Computed values

The (110) surface of TiVMoPt [F-43m] (6.5 Å film) was studied in r2SCAN, where its E_vac − EF equals 4.63 eV.
Within PBEsol, the (10-11) surface of Ag7In6 [R-3m] (14.4 Å film) is found to have an electronic density of states near the Fermi level (within about 0.2 eV) of 0.285 states/eV per atom.
Within SCAN+rVV10, the (10-11) facet of V2WMo2 [R-3m] (10.8 Å thin film) (remark: doubtful: it includes the strain energy of another functional's geometry) is found to have an E_surf of 3.69 J m-2.
A neutral Y-on-Sc antisite (site 2 of 3) in YSc3In3N7 [Cm] (42-atom supercell) was studied in DD-r2SCANH, where its theoretical largest energy gap near the Fermi level equals 2.649 eV and its theoretical energy separation between the highest filled and lowest empty states equals 2.649 eV.
Within r2SCAN, substitutional Pb on the Si site in HfCu2Si2 [I4/mmm] (on 1 of 10 sublattice sites) is found to have an electronic density of states near the Fermi level (within about 0.4 eV) of 0.281 states/eV per atom.
Within r2SCAN, a (0001) film of Cr2Mn (about 12 Å thick ({111} on the underlying cubic axes), with V for the outermost Cr) is found to have a theoretical energy band gap of 0.00 eV.
A neutral Ba vacancy in BaZnGa2Al [I-4m2] (25-atom cell) was studied in r2SCAN+D3(BJ)+SOC, where its electronic density of states near the Fermi level (within about 0.4 eV) equals 0.363 states/eV per atom.
Within r2SCAN, a two-dimensional (2D) nanosheet of CrSeI [P2_1/m] (1-layer) is found to have a CBM depth below vacuum of 4.50 eV.
Within PET-MAD-S 1.6 (machine-learned potential), AuSbS2 [P-1] is found to have an E_form of -0.18 eV atom⁻¹.
Within PBEsol, FeCo2PtNi4 [P4mm] is found to have a lattice parameter a of 3.546 Å and a unit-cell parameter c of 7.099 Å.
Substitutional Pt on the Ir site in V2Ru3Ir3 [P-6m2] (on 1 of 9 sublattice sites) was studied in HSE06, where its electronic density of states near the Fermi level (within about 0.4 eV) equals 0.703 states/eV per atom.
Within r2SCAN, ScPd4Au3 [I4/mmm] is found to have a mean atomic volume of 16.3 Å3/atom.